hexagonal HgPa (space group P-6m2, No. 187) | r²SCAN | average volume of protactinium atoms by Bader partitioning 24.3 Å^3 | average volume of mercury atoms by Bader partitioning 23.8 Å^3
monoclinic Bi4Ca2Sc3 (space group P2_1/c, No. 14) | r2SCAN+rVV10 | bulk modulus B 55 GPa
orthorhombic Co3Y2 (space group Immm, No. 71) | r²SCAN | resistivity × MFP, worst axis 53.3 ×10⁻¹⁶ Ω m²
tetragonal ordered Zr0.2Ti0.8Mn (space group P4/mmm, No. 123) | r²SCAN | Vzz at the Zr nucleus -6.37 ×10²¹ V/m² | quadrupole asymmetry parameter for zirconium 0.00 | unsigned quadrupole coupling constant (QCC) of Zr 27.1 MHz | Zr NQR frequency ν_NQR (highest line) 8.13 MHz
cubic PdRh2S4 (space group Fd-3m, No. 227) | r²SCAN | average volume per atom 17.4 Å³ per atom
KCu4Se3 (space group P4/mmm) | r²SCAN | bulk modulus B 46 GPa
rhombohedral B2CaIrO6 (space group R-3, No. 148) | r²SCAN | mh (∥ ab) 7.8 mₑ | c-axis hole mass mh,c 8.5 mₑ
hexagonal AlHf2Mn3 (space group P6_3/mmc, No. 194) | r²SCAN | bare Drude plasma energy 2.02 eV | lowest plasmon energy ħω_pl 17.41 eV | solar absorptivity of the opaque material 43 % | light transmittance τv of a 10 nm layer 22 % | average interband contribution to Im(ε) in the 800–2500 nm range 40
orthorhombic Ag2BaO7Pa2 (space group Immm, No. 71) | r²SCAN | density-of-states mass of conduction electrons 0.71 mₑ | 300 K effective density of conduction-band states NC 1.5e+19 cm⁻³ | energy of the next conduction band above the lowest one 0.87 eV | effective mass (holes) 2.8 mₑ | hole DOS effective mass 4.3 mₑ | Nv at 300 K 2.2e+20 cm⁻³
monoclinic HfNp2S6Tl2 (space group C2/m, No. 12) | r2SCAN+rVV10 | n(Hf 5d) per atom summed over filled states 2.6 | n(S 3p) per atom summed over filled states 4.6 | normalized first moment of the occupied S 3p projected density of states about the VBM -3.21 eV
orthorhombic NiPt5Sc6 (space group Cmmm, No. 65) | r²SCAN | resistivity × MFP, worst axis 9.13 ×10⁻¹⁶ Ω m²
orthorhombic FeSn3Y (space group Amm2, No. 38) | r²SCAN | n(Y 4d) per atom summed over filled states 2.2 | yttrium 4d band centre (filled states only, Fermi level at zero) -2.24 eV | n(Fe 3d) per atom summed over filled states 6.8 | iron 3d band centre (filled states only, Fermi level at zero) -2.64 eV | n(Sn 5s) per atom summed over filled states 1.5 | tin 5s band centre (filled states only, Fermi level at zero) -7.42 eV
monoclinic Ag3Ca2Zn2 (space group C2/m, No. 12) | r²SCAN | hyperbolic bandwidth 0.00 eV | average interband contribution to Im(ε) in the 800–2500 nm range 41
monoclinic B5CaLaO10 (space group P2_1/c, No. 14) | r²SCAN | average QTAIM charge of Ca 1.63 e | average QTAIM charge of La 2.29 e | average QTAIM charge of B 2.43 e | average QTAIM charge of O -1.61 e
monoclinic MnNpSe4 (space group P2/m, No. 10) | r2SCAN+rVV10 | energy above the convex hull 130 meV per atom | crystal binding energy relative to isolated atoms 4.23 eV/atom | density ρ 6.65 g/cm^3 | SOC-corrected formation energy -1.033 eV/atom
monoclinic Cl4InKRb2 (space group P2/m, No. 10) | r2SCAN+rVV10 | n(Rb 4p) per atom summed over filled states 6.0 | normalized first moment of the occupied Rb 4p projected density of states about the VBM -9.95 eV | n(K 3p) per atom summed over filled states 6.0 | normalized first moment of the occupied K 3p projected density of states about the VBM -12.60 eV | n(In 5s) per atom summed over filled states 1.9 | normalized first moment of the occupied In 5s projected density of states about the VBM -2.00 eV